Calculated properties

When CH₃O* → HCHO* + H* on C49 TiSi₂(021) (Si-terminated, a < c < b setting) is calculated with optB88-vdW//rev-vdW-DF2 (remark: the same calculation in rev-vdW-DF2 missed its lab check), the activation energy from the adsorbed reactant is 1.73 eV.
We ran RPBE//r²SCAN+rVV10 on the reaction O-H* + O-Hf(MeCp)2(OMe)* → (O)2Hf(MeCp)2* + MeOH (later ligand exchange; following O-H* + Hf(MeCp)2Me(OMe) → O-Hf(MeCp)2(OMe)* + CH4; the grafted Hf is bonded to one O of the surface) on a-SiO₂ surface, OH coverage 4.1 nm⁻² (1.45 nm² simulation cell) (remark: r2SCAN+rVV10 missed its lab check on barriers; one patch of a glass that a learned potential made) and found that its Ea is 1.19 eV, its ΔE‡_rev (adsorbed products) is 0.24 eV and its overall barrier height, largest energy difference between any state and a later, higher one, counting desorption is 1.19 eV.
We ran r²SCAN-D4//ωB97X-D3(BJ) on ZrF₄ + SiH₄ → Zr(SiH₃)F₃ + HF (silylation, gas phase) (remark: not checked against measurements) and found that its ΔHr(T = 298 K) is 229.7 kJ mol⁻¹.
We ran rev-vdW-DF2 on SiBr₂N(CH₃)₂ adspecies on the Si termination of TaSi₂(101̄2) and found that its d_min(N–Si), adsorbate N to surface Si is 1.94 Å, its d_min(Si–Ta), adsorbate Si to surface Ta is 2.61 Å, its minimum Si(ads)-Si(surf) bond distance is 2.67 Å, its internal C-N bond length of the adsorbate is 1.49 Å, its internal N-Si bond length of the adsorbate is 1.95 Å and its d_max(Si-Br) within the adsorbate is 2.29 Å.
We ran r²SCAN+rVV10 on clean c-TaN(100) substrate, distorted, after CF₂ adsorption (coverage 0.65 per nm², reacted: split into C (on N and Ta) and 2 × F (on Ta), 2 C-F bonds opened) (remark: this method missed its lab check; the thin slab distorts; the surface is metastable, as it has a lower form; other products may be lower) and found that its reaction energy for chemisorption from the gas, with reaction at the surface (negative = exothermic) is -7.84 eV.
When CO adsorbed on Si0.5Ge0.5(100)-(2×1), with one H on each dimer atom (coverage 0.82 per nm², reacted: its C on 1 Ge and 1 Si, inserted into a surface bond, and in the surface 1 Ge-Si bond opened) is calculated with ωB97M-V//r²SCAN+rVV10 (remark: not checked against measurements; one random arrangement of the alloy; other products may be lower), the reaction energy for chemisorption from the gas, with reaction at the surface (negative = exothermic) is 0.19 eV.
When an SnS-type monolayer of SnS (at +2% strain along the zigzag axis with the other axis held, relaxed from a polar start) is calculated with r²SCAN (remark: not checked against measurements), the lattice constant along the armchair direction is 4.485 Å, the a_zigzag is 4.025 Å, the thickness from atomic positions (z_max − z_min) is 2.91 Å, the armchair-axis polar displacement δ of the metal atoms is 0.525 Å, the in-plane dipole moment per unit area (2D polarization) is 375 pC/m and the metal-ion effective charge averaged over its polar off-centering is 4.0 e.
We ran r²SCAN+rVV10 on a C atom (bonded to 2 F, and to 2 Ru of the surface) of intact adsorbed CF2 on bare RuAl(110) surface (areal coverage of 1.00 per square nanometer) (remark: at best metastable, as a reacted form is lower) and found that its r(C-F) is 1.39 Å, its interatomic distance of the C-Ru bond (adsorbate to substrate) is 2.03 Å and its height relative to the topmost heavy atom of the surface before adsorption is 1.5 Å.
We ran HSE06 on r²SCAN geometries on a Ga atom (neighbours O at 1.83, 1.86, 1.86 and 1.88 Å; nearest metal Zn at 3.08 Å; 4.58 Å from the defect) at an O vacancy (charge +1; the missing O was bonded to 1 In and 3 Zn; nearest metals Zn at 1.9 Å, Zn at 2.1 Å, In at 2.1 Å, Zn at 2.5 Å and Ga at 3.3 Å) in amorphous InGaZnO₄ (remark: not checked against measurements; a learned potential made the glass; it may ionize in a larger cell; this method's Ga and In couplings were 30 to 70% too small in two measured radicals; the isotropic part lacks core polarization; this form is never the stable one in HSE06) and found that its ⁶⁹Ga isotropic hyperfine coupling constant is 135 MHz, its ⁶⁹Ga principal hyperfine coupling (smallest in magnitude) is 131 MHz, its ⁶⁹Ga hyperfine tensor eigenvalue of second-largest magnitude is 131 MHz and its principal ⁶⁹Ga hyperfine coupling constant of largest magnitude is 143 MHz.
When the gas-phase ion-pair formation e⁻ + c-C6H12 → C6H11⁺ (SMILES [CH]1CCCCC1) + H⁻ + e⁻ (parent molecule: cyclohexane) is calculated with CCSD(T)//ωB97X-D3(BJ) (remark: not checked against measurements), the minimum energy thermochemically required for the reaction at 0 K is 10.58 eV.
When gaseous Pd(PMe3)3 is calculated with PBE0-D3(BJ), the dipole moment is 0.21 D, the energy of the highest occupied molecular orbital is -4.63 eV, the computed E_gap (HOMO-LUMO) is 4.27 eV, the ZPVE is 896.4 kJ mol⁻¹, the S°(298 K) is 698 J/(mol K) and the harmonic vibrational frequency of the most intense IR band is 949 cm⁻¹.
When wurtzite AlN with Mg on 16.7% of the cation sites and Ta on 8.33% of the cation sites ((0001) film at 0% biaxial strain, one quasi-random Al36Mg8Ta4N48 cell) is calculated with r²SCAN+rVV10 (remark: not checked against measurements), the static k value perpendicular to the c-axis at fixed strain is 8.48 and the static dielectric constant parallel to c at constant strain, ε∥^S is 10.33.
When the fourth intermediate in the aqueous cleavage of the Si-N bond of SiF3-NHSiH3 (a cluster model of silicon nitride) by NH2OH (by its O) (3 further explicit waters, etchant at 1 mol/L, associative path; at this point: adduct) is calculated with B3LYP-D4/C-PCM, the Si–N(leaving group) distance is 1.961 Å.
We ran ωB97X-D3(BJ) on the gas-phase ligand exchange SiH3N(CH3)2 + Al(N(CH3)2)3 → SiH2(N(CH3)2)2 + AlH(N(CH3)2)2 and found that its activation entropy ΔS‡ at 298 K and 1 bar for the singlet pathway from isolated reactants is -222.0 J/(mol K) and its ZPVE term in the enthalpy barrier for the singlet channel with respect to infinitely separated reactants is 11.3 kJ mol⁻¹.
We ran r²SCAN+rVV10 on rev-vdW-DF2 geometries on an ordered monolayer of the phosphonic acid C8H19O3P (R-PO(OH)2 → RPO3* + H2, R = octyl) on pristine (110) facet of W (remark: not checked against measurements; a small difference, which magnifies errors) and found that its differential reaction energy per molecule from 3.54 to 4.04 molecules/nm² (negative = favorable) is -4.4 eV and its differential reaction energy per molecule from 4.04 to 4.72 molecules/nm² (negative = favorable) is -4.6 eV.
We ran r²SCAN with a full core hole on a random O atom in amorphous In-Ga-Zn-O (In:Ga:Zn = 2:1:2) (free of defects) (remark: such values missed their lab check; a learned potential made the glass) and found that its mean O K-edge absorption onset over 32 sites (cross-section threshold 0.25 Mb, 1 eV broadening, calibrated to the measured ZnO peak) is 531.96 eV, its minimum O K-edge absorption onset over 32 sites (cross-section threshold 0.25 Mb, 1 eV broadening, calibrated to the measured ZnO peak) is 530.99 eV, its upper end of the range of oxygen K-edge onsets across 32 sites (defined at 0.25 Mb, 1 eV spectral broadening, energy axis calibrated with the measured ZnO peak) is 533.01 eV, its standard deviation (1σ) of the O K-edge absorption onset over 32 sites is 0.51 eV, its O K-edge absorption onset averaged over the 4 sites bonded to 2 Ga and 1 Zn (0.25 Mb threshold, 1 eV broadening, calibrated to the measured ZnO peak) is 532.58 eV and its O K-edge absorption onset averaged over the 3 sites bonded to 1 Ga and 3 Zn (0.25 Mb threshold, 1 eV broadening, calibrated to the measured ZnO peak) is 532.70 eV.
When the gas-phase reaction AlH2Br → AlH2 + Br is calculated with ωB97M(2)//PBE0-D3(BJ) (remark: not checked against measurements), the ΔHr(T = 298 K) is 435.2 kJ mol⁻¹.
We ran r²SCAN with HSE06 band edges on the Asᵢ defect in ordered Hf₀.₅Zr₀.₅O₂ (space group Cmmm, orthorhombic) (remark: a lower state may be missing; such peaks were too low in GaN) and found that its peak emission energy Eem for hole capture at charge -1 (if radiative) is 1.90 eV.
We ran r²SCAN on an O atom (bonded to 3 Ga; 3.28 Å from the defect) at an O vacancy (charge +2; the missing O was bonded to 1 Ga and 2 Zn; nearest metals Ga at 1.8 Å, Zn at 2.1 Å, Zn at 2.2 Å, Ga at 3.2 Å and Zn at 3.5 Å) in non-crystalline Ga-Zn oxide of metal composition Ga:Zn = 1:1 (remark: such values missed their lab check; a learned potential made the glass) and found that its ¹⁷O quadrupole coupling C_Q (eQV_zz/h) is 4.18 MHz and its EFG asymmetry parameter η is 0.66.
When the I1 stacking fault on (0001) in GaAs (space group P63mc) (repeated every 49 Å) is calculated with HSE06 on r²SCAN geometries (remark: a shift away from the gap comes only from the repetition; may be wrong, to judge by measurements), the computed band gap reduction is -0.001 eV, the ΔE_VBM (E_VBM minus that of the perfect crystal) is -0.006 eV and the conduction band offset relative to the perfect crystal (positive upward) is -0.005 eV.
When the Ruᵢ defect in sapphire (alumina) (μ_tot(q = +2) = 0 μB, μ_tot(q = +1) = 1 μB) is calculated with HSE, the (2+/+) charge transition level above the VBM is 5.38 eV and the (2+/+) charge transition level below the CBM is 2.73 eV.
When an O atom (bonded to 3 In and 1 Zn; 2.99 Å from the defect) at an O vacancy (charge 0; the missing O was bonded to 2 In and 1 Ga; nearest metals In at 1.7 Å, In at 1.8 Å, Ga at 2.4 Å, In at 3.0 Å and Ga at 3.4 Å) in amorphous In-Ga-Zn-O (In:Ga:Zn = 3:2:1) is calculated with HSE06 on r²SCAN geometries (remark: such values missed their lab check; a learned potential made the glass), the ¹⁷O quadrupole coupling C_Q (eQV_zz/h) is 2.55 MHz.
When wurtzite AlN with Ca on 25% of the cation sites and Si on 25% of the cation sites (stress-free, one quasi-random Al24Ca12Si12N48 cell) is calculated with r²SCAN (remark: not checked against measurements), the a lattice parameter is 3.243 Å and the cell length c is 5.085 Å.
When the gas-phase reaction HfI4 + cyclo[NHSiH2NHSiH2] → Hf(cyclo[NSiH2NHSiH2])I3 + HI (second reactant: a molecular model of a silazane ring of two Si; surface modeled: silicon nitride) is calculated with ωB97M-V//ωB97X-D3(BJ) (remark: not checked against measurements; a structure keeps a stray imaginary mode), the activation enthalpy ΔH‡ at 298 K for the singlet pathway from isolated reactants is 37.7 kJ mol⁻¹.